{"compound": "MgZn3O4", "space_group": "P3m1", "system": "(11-20) surface, 8.1 Å film", "method": "PBE+D3(BJ)", "ionization energy [eV]": 5.58}
{"compound": "Ga5N2PSb2", "space_group": "Cm", "method": "optB88-vdW", "volume [Å³/atom]": 20.0}
{"compound": "Ti2Hf", "space_group": "P-3m1", "system": "neutral missing titanium atom (next to 12 Ti), calculated in a cell of 24 atoms", "method": "PBEsol", "mean outward shift of the defect site's first shell of neighbours [Å]": -0.037, "largest shift of a host atom [Å]": 0.140}
{"compound": "Cs4BrCl3", "space_group": "Im-3m", "method": "PBEsol", "formation energy [eV/atom]": -1.97}